Calculated properties

| Crystal | Space group | Case | Theory | Remark | Result |
|---|---|---|---|---|---|
| FeCeGe3 | I4mm | -1% uniaxial strain along [001] | CHGNet 0.3.0 (machine-learned potential) | without LO-TO splitting | highest zone-center phonon 258 cm⁻¹ |
| Zn2SrBaSi2 | P-3m1 | - | SG4 | - | density of states within about 0.2 eV of the Fermi level 0.285 states/eV per atom |
| In2Au2Sb | P-3m1 | -4.5% uniaxial strain along [11-20], other dimensions held | DFT-r2SCAN | - | lowest optical phonon at the zone centre (negative if imaginary) 53.20 cm⁻¹ |
| Au5Ti | Cmmm | at 15 GPa | DFT-r2SCAN | - | lowest optical phonon at the zone centre (negative if imaginary) 68.46 cm⁻¹ |
| CaNa2GeCl6 | R3 | -1.5% biaxial strain in the (0001) plane | DFT-r2SCAN | - | volume 25 Å³ per atom |
| Zr2Mg3Ge | Pmm2 | - | MACE-MPA-0 (machine-learned potential) | without LO-TO splitting | highest zone-center phonon 314 cm⁻¹ |
| RbAsF4 | C2 | - | DFT-PBEsol | - | static dielectric constant 7 |
| Sc2B | R-3m | on the lattice of Y2B | DFT-HSE06 | - | computed band gap 0.0 eV |
| PtNiMo2Ti8 | I4/mmm | +0.75% biaxial strain in the (100) plane | PET-OMAD-S (machine-learned potential) | without LO-TO splitting | highest zone-center phonon 278 cm⁻¹ |
| Au4V | Fmmm | - | DFT-PBEsol | - | density of states within about 0.4 eV of the Fermi level 0.652 states/eV per atom |
| AlBP2 | P-4m2 | +1% biaxial strain in the (001) plane | DFT-r2SCAN | without LO-TO splitting | highest zone-center phonon 665 cm⁻¹ |
| BiCu3S2Te2 | Cmm2 | - | DFT-PBEsol | - | volume 22 Å³ per atom |
| V2NbHfN4 | P3m1 | - | SevenNet-l3i5 (machine-learned potential) | doubtful: it relaxed to a cell whose proportions differ from the given one's by over 8%; without LO-TO splitting | highest zone-center phonon 974 cm⁻¹ |
| VLi2RbO4 | I-42m | - | DFT-HSE06 | - | computed smallest direct gap 5.418 eV |
| RbMgAgTe2 | I-4m2 | - | DFT (LDA) | - | lowest optical phonon at the zone centre (negative if imaginary) 48.37 cm⁻¹ |
| Al2NiMo | P4/mmm | - | DFT-PBEsol | - | bulk modulus 178 GPa |
| Bi4Mg4Rb2KCs | I4mm | on the lattice of CsKRb2Mg4Sb4 | DFT-r2SCAN | - | mean distance to the nearest neighbour 3.210 Å; mean distance from the Bi site to its 4 nearest neighbours 2.974 Å |
| PbSnSi2CGe3 | Cm | - | r²SCAN+rVV10 | - | density of states within about 0.2 eV of the Fermi level 0.075 states/eV per atom |
| tellurium (Te) | P3221 | - | r²SCAN+D3(BJ) | - | volume 37 Å³ per atom |
| CdHg4SeTe4 | R3m | +2.4% shear strain between [11-20] and [0001] | Stillinger-Weber (force field) | - | energy relative to the unstrained cell 0.846 meV/atom; shear stress 0.349 GPa |
| LiCuGa2Se3S | Cm | - | r²SCAN+D3(BJ)-ATM | doubtful | hole mass (harmonic mean over directions) 0.514 m_e |
| Ta2CSi | Pmc21 | - | DFT-PBEsol | without LO-TO splitting | highest zone-center phonon 592 cm⁻¹ |
| Sn2Sc6SiTe3 | C2/m | at 0.5 GPa | DFT-r2SCAN | - | longest distance from Sn to its first shell of neighbours 2.881 Å; change in volume -0.775 % |
| CdZnMg3 | Imm2 | at 1.5 GPa | DFT-HSE06 | - | density of states within about 0.2 eV of the Fermi level 0.257 states/eV per atom |